We ran TASK on the C_Si defect near the polar-face SiO2/4H-SiC interface (3.8 Å into the 4H-SiC from interface 2, the C face, (000-1), of 4H-SiC against SiO2, at a site bonded to 4 C) (remark: one site in one model; one charge is only metastable; its depth differs with its charge; the same calculation in HSE06 missed its lab check) and found that its E(+1/0) − EV in terms of the 4H-SiC valence band edge is -0.44 eV.